Computed values

HSE06@PBE run on Ga2Te3 (space group Cc), (010) surface, 6.4 Å film finished: calculated direct gap Eg,dir = 1.571 eV
MACE-MPA-0 (machine-learned potential) run on TaMoS4 (space group Pm) (remark: doubtful: it includes the strain energy of another functional's geometry) finished: E_f = -0.93 eV atom⁻¹
PET-OMat-S (machine-learned potential) run on Pt4Ni2Si3 (space group Amm2) finished: Hill-averaged shear modulus GH = 53.86 GPa, E_VRH = 147.8 GPa, maximum zone-centre phonon frequency ω_max of the modelled cell = 403.3 cm⁻¹
r2SCAN run on Zr2CS MAX phase, Sc-for-Zr substitution, on 1 of 16 sublattice sites finished: density of states within about 0.4 eV of the Fermi energy = 0.208 states/eV per atom
PET-OMat-S (machine-learned potential) run on WMo3N4 (space group P-3m1), neutral W vacancy, 32-atom simulation cell, with respect to the elemental phases finished: formation enthalpy = -0.67 eV
PBEsol run on InGaS2, Ge-for-Ga substitution in a sheet, doped with 25% germanium (remark: doubtful) finished: electron work function = 4.79 eV
GFN1-xTB (tight binding) run on WNbS2Se2 (space group P3m1), Bi-for-Se substitution (next to 3 Nb), doped with 25% bismuth finished: density of states within about 0.4 eV of the Fermi energy = 0.582 states/eV per atom
LDA run on BaTl2 (space group P63/mmc), (10-11) surface, 8.0 Å film finished: calculated energy gap = 0.00 eV
optB88-vdW run on GaSc2InO6 (space group R3) finished: E_f = -2.98 eV atom⁻¹
SevenNet-0 (machine-learned potential) run on RuFe2 (space group Fmmm) (remark: without LO-TO splitting) finished: highest Γ-point phonon frequency = 347 cm⁻¹
LDA run on Mg2STe(11-20) surface (space group P3m1), 4.3 Å thick finished: E_vac − E_VBM = 5.75 eV
MACE-MPA-0 (machine-learned potential) run on FeCoPtNi (space group Pmmm), Al-for-Co substitution, on 1 of 8 sublattice sites finished: ΔE_sub = -1.31 eV
PET-MAD-S 1.6 (machine-learned potential) run on AuLiGa(110) surface (space group F-43m), 14.9 Å thick finished: surface energy per unit area = 0.63 J/m^2
AM05 run on Si2GeSn (space group P-4m2), neutral Si vacancy, 32 atoms per supercell finished: calculated E_LUMO − E_HOMO = 0.000 eV
PBE run on HfZrSi2(010) surface (space group Pmc2_1), 10.6 Å thick finished: electron work function = 3.87 eV
PBEsol run on Cd2SeS (space group P-4m2), N substituting for Se (site 2 of 2), 1 in 6 finished: length of lattice vector a = 4.155 Å, c-axis lattice parameter = 17.56 Å, average distance from the dopant site to its 4 nearest neighbors = 2.163 Å, relative variation of the volume per atom = -4.761 %
rVV10 run on WMo3Se2Te6 (space group P3m1), Sb-for-W substitution, on 1 of 4 sublattice sites finished: largest on-site spin moment = 0.096 μB
HSE06@PBE run on orthorhombic ZnSiN2(010) surface (space group Pna2_1), 9.5 Å thick finished: calculated direct gap Eg,dir = 4.024 eV
PBEsol run on In5GaSe6, sheet (remark: doubtful) finished: E_vac − E_VBM = 5.98 eV
HSE06 run on ZnSe, (110) film, about 8 Å thick finished: CBM depth below vacuum = 3.31 eV
SevenNet-0 (machine-learned potential) run on Cs3RbF4 (space group Pm-3m), neutral F vacancy (next to 4 Cs and 2 Rb), 32-atom simulation cell, with respect to the elemental phases finished: formation enthalpy = 3.63 eV
PBEsol run on Cd2In2AlGaO8 (space group R3m) finished: cell volume per atom = 12.5 A^3/atom
PBE+D3(BJ)+SOC run on antifluorite Li2Te (space group Fm-3m), (111) surface, 7.4 Å film finished: E_vac − E_VBM = 4.30 eV
PET-MAD-S 1.6 (machine-learned potential) run on Zn3CdTe4 (space group P-43m) finished: E_f = -0.58 eV atom⁻¹